LiAc2Ge3 (space group Fmmm)
functional: r2SCAN+rVV10
remark: 57% if the elements aren't told apart
share of the equilibrium shape on its main form of face: 39 %

N5Sc4Zr (space group Immm)
functional: r2SCAN
remark: 100% if the elements aren't told apart
share of the equilibrium shape on its main form of face: 67 %

Hf2MgN3 (space group Pnma)
functional: r2SCAN
remark: 87% if the elements aren't told apart
share of the equilibrium shape on its main form of face: 53 %

BiGa2Sb (space group I-42d)
functional: PBEsol
remark: 51% if the elements aren't told apart
share of the equilibrium shape on its main form of face: 32 %

Ta4Tc (space group I4/m)
functional: r2SCAN
remark: 61% if the elements aren't told apart
share of the equilibrium shape on its main form of face: 35 %

Sc3Sb2Se (space group Immm)
functional: r2SCAN
remark: 100% if the elements aren't told apart
share of the equilibrium shape on its main form of face: 67 %

ordered Hg0.8Cd0.2S (space group I-4m2)
functional: r2SCAN+rVV10
remark: 51% if the elements aren't told apart
share of the equilibrium shape on its main form of face: 30 %

Fe7Ni3 (space group C2/m)
functional: r2SCAN
remark: 58% if the elements aren't told apart
share of the equilibrium shape on its main form of face: 20 %